bare Ru(0001) slab, reaction C3H4F3S* → C3H3F3 + SH* at a full inhibitor layer of CF3C2H4SH (bound by CF3C2H4SH → C3H4SF3* + ½ H2; 5.7 per nm²), 1.57 nm² cell
functional: transition-state theory on optB88-vdW//r2SCAN+rVV10
remark: r2SCAN+rVV10 missed its lab check on layers' densities and losses; the loss may only thin the layer; with estimated vibrations
log10 of the net turnover frequency in s⁻¹ at 150 °C, neglecting competing reactions: -8.9
log10 of the net turnover frequency in s⁻¹ at 250 °C, neglecting competing reactions: -4.7
log10 of the net turnover frequency in s⁻¹ at 350 °C, neglecting competing reactions: -1.8
log10 of the net turnover frequency in s⁻¹ at 450 °C, neglecting competing reactions: 0.3

hydroxylated monoclinic HfO2(-111), with 2.3 terminal OH and 2.3 bridging OH per nm², reaction Ru(tmm)(CO)3 → RuC7H6O3* (in which the surface's O-H bond parts; Ru(tmm)(CO)3 = tricarbonyl(trimethylenemethane)ruthenium), 1.31 nm² cell, gas at 10 Pa
functional: transition-state theory on ωB97M-V//r2SCAN+rVV10
remark: r2SCAN+rVV10 missed its lab check on sticking probabilities; the product can fall back, so it assumes a further step that takes 1 s
log10 of the net turnover frequency in s⁻¹ at 150 °C, neglecting competing reactions: -5.9
log10 of the net turnover frequency in s⁻¹ at 250 °C, neglecting competing reactions: -7.7
log10 of the net turnover frequency in s⁻¹ at 350 °C, neglecting competing reactions: -8.9
log10 of the net turnover frequency in s⁻¹ at 450 °C, neglecting competing reactions: -9.7

TiN(100) (clean surface), reaction [C4H9S]* + InMe3 → Me* + [C4H9S]InMe2 (InMe3 = trimethylindium) at a full inhibitor layer of butanethiol (bound by BuSH → C4H9S* + ½ H2; 5.6 per nm²), less one molecule per cell,, 1.78 nm² cell, gas at 10 Pa
functional: transition-state theory on r2SCAN+rVV10
remark: not checked against measurements; from a constrained structure, not a true saddle; in the adsorbed product the ligand only bridges to the surface; its electronic state is in doubt; the products lie above the transition state; the reference layer relaxed to a lower form; the separated products may be too high; the top may be a constrained point on the way into the layer; with estimated vibrations
log10 of the net turnover frequency in s⁻¹ at 150 °C, neglecting competing reactions: -8.7
log10 of the net turnover frequency in s⁻¹ at 250 °C, neglecting competing reactions: -5.9
log10 of the net turnover frequency in s⁻¹ at 350 °C, neglecting competing reactions: -4.1